DFT results

Within B3LYP-D4/C-PCM, the second transition state in the aqueous cleavage of the Mo-N bond of MoO2(OH)-NHMoO2OH (a cluster model of the oxidised surface of a nitride of Mo) by H2O2 (keeping its O-O bond) (3 further explicit waters, etchant at 1 mol/L, a path on which the metal first binds the new group; at this point: H transfer) is found to have a Mo-N distance (bond to the leaving group) of 2.412 Å and a magnitude of the imaginary frequency of 407 cm-1.